Simulation summary

compound & space group & functional & result \\
\hline
Y₃IrC₄ & C2/m, No. 12 & r²SCAN & unscreened Drude plasma energy 2.92 eV; minimum unscreened plasma energy over polarizations 2.01 eV; ħω of the lowest plasmon 14.82 eV; negative of the ratio of the real to the imaginary part of the permittivity at 633 nm 0.13; solar absorptivity of the opaque material 50 %; T_vis of a 10 nm film 37 % \\
Ba4SrAg & P21/m & r²SCAN & formation energy from the elements -0.07 eV/atom \\
FeCoPd2 & P4/mmm & r²SCAN & net magnetic moment μ 1.49 μ_B/atom \\
Ni7GaSi2 & I4/mmm & r²SCAN & EFG tensor eigenvalue V_zz for Ga -1.41 ×10²¹ V/m²; η_Q(Ga) 0.00; magnitude of the Ga quadrupole coupling constant 5.81 MHz; maximum gallium nuclear quadrupole resonance (NQR) frequency 2.91 MHz; EFG tensor eigenvalue V_zz for Si 0.37 ×10²¹ V/m²; η_Q(Si) 0.00 \\
Ca₂LaInO & P4/mmm, No. 123 & r²SCAN & Ca–O nearest-neighbor distance 2.44 Å; La–O nearest-neighbor distance 2.54 Å; La–In nearest-neighbor distance 3.46 Å \\
YAuZn₄ & Cmcm, No. 63 & r²SCAN & plasma energy ħω_p 4.97 eV; root mean square (RMS) electron velocity on the Fermi surface 5.93 ×10⁵ m/s; resistivity–mean free path product (ρλ) 12.7 ×10⁻¹⁶ Ω m²; lowest Drude plasma frequency 4.12 eV; largest principal plasma frequency 6.14 eV; best-axis ρλ 8.72 ×10⁻¹⁶ Ω m² \\
Cs₂PbAs₂S₆ & P3̄m1, No. 164 & r²SCAN+rVV10 & As–S nearest-neighbor distance 2.24 Å; Pb–S nearest-neighbor distance 2.70 Å; Cs–S nearest-neighbor distance 3.64 Å \\
Sc₆Rh₂Zn & Immm, No. 71 & r²SCAN & reflectance (λ = 450 nm) 50 %; reflectance (λ = 550 nm) 54 %; reflectance (λ = 633 nm) 57 %; reflectance (λ = 650 nm) 57 % \\
Ba₃Ag₂In₄ & C2/m, No. 12 & r²SCAN & number of electrons in occupied 5p states per Ba atom 6.0; barium 5p band centre (filled states only, Fermi level at zero) -13.96 eV; number of electrons in occupied 4d states per Ag atom 9.8; silver 4d band centre (filled states only, Fermi level at zero) -4.86 eV; number of electrons in occupied 5s states per In atom 1.5; indium 5s band centre (filled states only, Fermi level at zero) -5.23 eV \\
SmHoCl3 & C2/m & r²SCAN+rVV10 & average electron effective mass 1.60 mₑ \\
Zr₂VMn₃ & P6₃/mmc, No. 194 & r²SCAN & saturation magnetisation μ_0M_s 0.47 T; electron spin polarisation at ε_F 22 % \\
Sr₂MgPd₃Al₄ & P4̄m2, No. 115 & r²SCAN & reflectance (λ = 450 nm) 57 %; reflectance (λ = 550 nm) 73 %; reflectance (λ = 633 nm) 77 %; reflectance (λ = 650 nm) 78 % \\
Na4Al3Si3O12 & P-43n & r²SCAN & average Bader charge of Na 0.86 e; average Bader charge of Al 2.58 e; average Bader charge of Si 3.33 e; average Bader charge of O -1.72 e \\
La2AgSi3 & Fmmm & r²SCAN & number of electrons in occupied 3p states per Si atom 2.9; silicon 3p band centre (filled states only, Fermi level at zero) -3.22 eV \\
Y₅Zn₃ & P4/mmm, No. 123 & r²SCAN & formation energy from the elements -0.28 eV/atom \\
Cs₃Na₂HgF₉ & P3̄m1, No. 164 & r²SCAN & worst-axis ρ_0λ 264 ×10⁻¹⁶ Ω m²; degree of transport spin polarisation -100 % \\